First-principles data

We ran RPBE on r2SCAN geometries on Cu migration by the vacancy mechanism in ZrSi2 (Cmcm) (on Zr's site, paired with a vacancy of Zr, axes c < a < b) (remark: not checked against measurements; activation energies built on it missed their lab check) and found that its migration barrier E<sub>m</sub> (∥ [100]) is 3.07 eV, its upper bound on E<sub>m</sub> for in-plane migration in (010) is 3.37 eV, its upper bound on the 3D migration barrier is 5.06 eV and its energy of the highest solute–vacancy exchange transition state above the lowest-energy solute–vacancy pair is 3.07 eV.
We ran optB86b-vdW on r2SCAN geometries on Zr diffusing by the vacancy mechanism in AlSc (Pm-3m) (on Sc's site, paired with a vacancy of Sc) (remark: not checked against measurements; the whole cell distorts, so it may depend on the cell's size; activation energies built on it missed their lab check) and found that its migration barrier in all three dimensions is 1.58 eV and its energy of the highest solute–vacancy exchange transition state above the lowest-energy solute–vacancy pair is 1.58 eV.
We ran r2SCAN meta-GGA on vacancy-mediated Rh diffusion on the N sublattice in AlTiN<sub>2</sub> (I4<sub>1</sub>/amd) (an ordered alloy) (remark: not checked against measurements; activation energies built on it missed their lab check) and found that its migration barrier in all three dimensions is 3.89 eV and its energy of the highest solute–vacancy exchange transition state above the lowest-energy solute–vacancy pair is 1.06 eV.
When Ag diffusing interstitially in tantalum diboride (P6/mmm) is calculated with r2SCAN meta-GGA (remark: not checked against measurements; the ideal crystal is unstable in this method), the in-plane migration barrier, (001) plane is 3.54 eV, the upper bound on the 3D migration barrier is 4.53 eV, the dissolution energy of Ag at the rate-limiting saddle point (reference: bulk silver) is 13.08 eV, the energy cost of the true interstitial over the most stable form, where it replaces a host atom on its site is 4.38 eV and the diffusion barrier between interstitial sites, excluding paths that rest on a host atom's site is 0.15 eV.
When Pd diffusing by the vacancy mechanism in rhodium silicide (Pnma) (on Si's site, paired with a vacancy of Si, axes b < a < c) is calculated with RPBE on r2SCAN geometries (remark: not checked against measurements; activation energies built on it missed their lab check), the migration barrier E<sub>m</sub> (∥ [010]) is 0.62 eV, the upper bound on the 3D migration barrier is 1.75 eV and the energy of the highest solute–vacancy exchange transition state above the lowest-energy solute–vacancy pair is 0.02 eV.
When diffusion of the pair of substitutional Si and a vacancy on Al sites along the (211) twin boundary in θ-CuAl2 is calculated with DFT (PBEsol) (remark: not checked against measurements; a lower path may exist), the [01-1] migration barrier is 0.82 eV, the migration barrier in the plane, perpendicular to [01-1] is 0.82 eV, the lowest-direction migration energy relative to bulk is 0.04 eV and the migration barrier in the easiest direction minus the bulk's, plus the segregation energy is -0.55 eV.
We ran PBEsol on r2SCAN geometries on Y diffusing by the vacancy mechanism in pentatitanium trisilicide (P6<sub>3</sub>/mcm) (on Ti's site, paired with a vacancy of Ti) (remark: not checked against measurements; an upper bound; activation energies built on it missed their lab check) and found that its migration barrier E<sub>m</sub> (∥ [001]) is 2.79 eV, its upper bound on the 3D migration barrier is 4.13 eV and its energy of the highest solute–vacancy exchange transition state above the lowest-energy solute–vacancy pair is 1.55 eV.
We ran r2SCAN meta-GGA on diffusion of the interstitial C along the coincidence interface of NiAl(110) with N-terminated wurtzite AlN(000-1) (matched at 8:11 surface cells, rotated by 12.4°, AlN strained by 3.7% and -2.7%) (remark: this method missed its lab check; an idealized interface; some host atoms leave their sites in the lowest form) and found that its [001] migration barrier is 1.83 eV, its [1-10] migration barrier is 1.31 eV, its lowest-direction migration energy relative to bulk is 0.88 eV and its migration barrier in the easiest direction minus the bulk's, plus the segregation energy is -1.06 eV.
When W diffusing by the vacancy mechanism in niobium disilicide (P6<sub>2</sub>22) (on Nb's site, paired with a vacancy of Nb) is calculated with RPBE on r2SCAN geometries (remark: not checked against measurements; activation energies built on it missed their lab check), the migration barrier in all three dimensions is 5.14 eV and the energy of the highest solute–vacancy exchange transition state above the lowest-energy solute–vacancy pair is 5.14 eV.
We ran r2SCAN meta-GGA on Sb diffusing interstitially in titanium disilicide (Fddd) (axes a < b < c) (remark: not checked against measurements) and found that its migration barrier in all three dimensions is 2.18 eV and its dissolution energy of Sb at the rate-limiting saddle point (reference: bulk antimony) is 5.46 eV.
When Y diffusing by the vacancy mechanism in Al<sub>3</sub>Ni<sub>2</sub> (P-3m1) (on Ni's site, paired with a vacancy of Ni) is calculated with r2SCAN meta-GGA (remark: not checked against measurements; activation energies built on it missed their lab check), the in-plane migration barrier, (001) plane is 3.35 eV, the upper bound on the 3D migration barrier is 3.60 eV and the energy of the highest solute–vacancy exchange transition state above the lowest-energy solute–vacancy pair is 3.35 eV.
We ran PBEsol on r2SCAN geometries on Cr diffusing interstitially in molybdenum mononitride (Pnma) (axes b < c < a) (remark: not checked against measurements; the perfect host can distort, which makes this less sure) and found that its migration barrier E<sub>m</sub> (∥ [010]) is 4.10 eV, its upper bound on E<sub>m</sub> for in-plane migration in (001) is 4.19 eV, its upper bound on the 3D migration barrier is 4.39 eV and its dissolution energy of Cr at the rate-limiting saddle point (reference: bulk chromium) is 8.13 eV.